DFT results

Task: estimate the r2SCAN meta-GGA result for BaNb$_{4}$O$_{11}$ (P6$_{3}$22, No. 182).
Answer: number of electrons in occupied 5p states per Ba atom 5.9, band center ε_5p − E$_{VBM}$ of occupied Ba states -9.42 eV, number of electrons in occupied 4d states per Nb atom 2.5, band center ε_4d − E$_{VBM}$ of occupied Nb states -3.51 eV, number of electrons in occupied 2p states per O atom 4.9 and band center ε_2p − E$_{VBM}$ of occupied O states -2.14 eV

Task: estimate the r²SCAN+rVV10 result for LiHgSBr (Pmma).
Answer: number of electrons in occupied 5d states per Hg atom 9.9, band center ε_5d − E$_{VBM}$ of occupied Hg states -5.62 eV, number of electrons in occupied 3p states per S atom 4.9, band center ε_3p − E$_{VBM}$ of occupied S states -1.63 eV, number of electrons in occupied 4p states per Br atom 5.8 and band center ε_4p − E$_{VBM}$ of occupied Br states -1.08 eV

Task: estimate the r2SCAN meta-GGA result for Sc$_{4}$Pd$_{4}$Pt$_{5}$ (I4/m, No. 87).
Answer: number of electrons in occupied 3d states per Sc atom 1.8, centre of gravity of the occupied Sc 3d states with respect to the Fermi energy -2.97 eV, number of electrons in occupied 4d states per Pd atom 9.3, centre of gravity of the occupied Pd 4d states with respect to the Fermi energy -2.91 eV, number of electrons in occupied 5d states per Pt atom 9.0 and centre of gravity of the occupied Pt 5d states with respect to the Fermi energy -3.46 eV

Task: estimate the r2SCAN meta-GGA result for ScPd$_{2}$Zn$_{9}$ (R$\bar{3}$m, No. 166).
Answer: number of electrons in occupied 3d states per Sc atom 2.2, centre of gravity of the occupied Sc 3d states with respect to the Fermi energy -2.02 eV, number of electrons in occupied 4d states per Pd atom 9.5, centre of gravity of the occupied Pd 4d states with respect to the Fermi energy -2.82 eV, number of electrons in occupied 3d states per Zn atom 10 and centre of gravity of the occupied Zn 3d states with respect to the Fermi energy -7.86 eV

Q: What does r2SCAN meta-GGA give for Zr$_{6}$ZnBi (Pm$\bar{3}$, No. 200)?
A: The number of electrons in occupied 4d states per Zr atom is 3.2, the centre of gravity of the occupied Zr 4d states with respect to the Fermi energy is -1.42 eV, the number of electrons in occupied 3d states per Zn atom is 9.9, the centre of gravity of the occupied Zn 3d states with respect to the Fermi energy is -6.86 eV, the number of electrons in occupied 6s states per Bi atom is 1.6 and the centre of gravity of the occupied Bi 6s states with respect to the Fermi energy is -11.98 eV.

Q: What does r2SCAN meta-GGA give for Rb$_{4}$BaGe$_{3}$O$_{9}$ (C2, No. 5)?
A: The number of electrons in occupied 4p states per Rb atom is 6.0, the band center ε_4p − E$_{VBM}$ of occupied Rb states is -9.14 eV, the number of electrons in occupied 5p states per Ba atom is 5.9, the band center ε_5p − E$_{VBM}$ of occupied Ba states is -10.10 eV, the number of electrons in occupied 4s states per Ge atom is 0.6 and the band center ε_4s − E$_{VBM}$ of occupied Ge states is -6.59 eV.

Task: estimate the r2SCAN meta-GGA result for Y2CoSi3 (Fmmm).
Answer: number of electrons in occupied 4d states per Y atom 2.1, centre of gravity of the occupied Y 4d states with respect to the Fermi energy -2.51 eV, number of electrons in occupied 3d states per Co atom 8.1, centre of gravity of the occupied Co 3d states with respect to the Fermi energy -1.35 eV, number of electrons in occupied 3p states per Si atom 3.0 and centre of gravity of the occupied Si 3p states with respect to the Fermi energy -3.28 eV

Q: What does r2SCAN meta-GGA give for LaY$_{9}$Sc$_{2}$ (P4/mmm, No. 123)?
A: The number of electrons in occupied 5d states per La atom is 2.5, the centre of gravity of the occupied La 5d states with respect to the Fermi energy is -1.03 eV, the number of electrons in occupied 4f states per La atom is 0.1, the centre of gravity of the occupied La 4f states with respect to the Fermi energy is -0.48 eV, the number of electrons in occupied 4d states per Y atom is 2.1 and the centre of gravity of the occupied Y 4d states with respect to the Fermi energy is -0.99 eV.

Task: estimate the r2SCAN meta-GGA result for Nb$_{5}$Pt$_{3}$ (Cmmm, No. 65).
Answer: number of electrons in occupied 4d states per Nb atom 4.2, centre of gravity of the occupied Nb 4d states with respect to the Fermi energy -2.37 eV, number of electrons in occupied 5d states per Pt atom 8.8 and centre of gravity of the occupied Pt 5d states with respect to the Fermi energy -4.12 eV

Task: estimate the r2SCAN meta-GGA result for LaYNiIr (Amm2, No. 38).
Answer: number of electrons in occupied 5d states per La atom 2.3, centre of gravity of the occupied La 5d states with respect to the Fermi energy -2.36 eV, number of electrons in occupied 4f states per La atom 0.2, centre of gravity of the occupied La 4f states with respect to the Fermi energy -1.75 eV, number of electrons in occupied 4d states per Y atom 1.9 and centre of gravity of the occupied Y 4d states with respect to the Fermi energy -2.42 eV

Q: What does r2SCAN meta-GGA give for La$_{2}$Cu$_{3}$Ga$_{4}$Sn (P$\bar{4}$m2, No. 115)?
A: The number of electrons in occupied 4s states per Ga atom is 1.2, the centre of gravity of the occupied Ga 4s states with respect to the Fermi energy is -6.40 eV, the number of electrons in occupied 4p states per Ga atom is 2.3, the centre of gravity of the occupied Ga 4p states with respect to the Fermi energy is -2.74 eV, the number of electrons in occupied 5s states per Sn atom is 1.2 and the centre of gravity of the occupied Sn 5s states with respect to the Fermi energy is -8.18 eV.

Task: estimate the r²SCAN+rVV10 result for Rb3AsSe16 (Fd-3).
Answer: number of electrons in occupied 4p states per Rb atom 6.0, band center ε_4p − E$_{VBM}$ of occupied Rb states -10.39 eV, number of electrons in occupied 4s states per As atom 1.5, band center ε_4s − E$_{VBM}$ of occupied As states -12.26 eV, number of electrons in occupied 4p states per As atom 3.0 and number of electrons in occupied 4p states per Se atom 4.2